crystal, symmetry, case, theory, result
tetragonal BaMgAu2Zn, #119, "(100)-oriented surface, film thickness 8.7 Å", LDA, electron work function 2.9 eV
orthorhombic Ag2SiSeTe2, #36, -, PET-OMAD-S (machine-learned potential), K_0 47 GPa